Computed values

r²SCAN+rVV10 predicts that the BaNH (1 1 0) surface (I4mm, #107) has an ionization potential (IP) of 2.05 eV.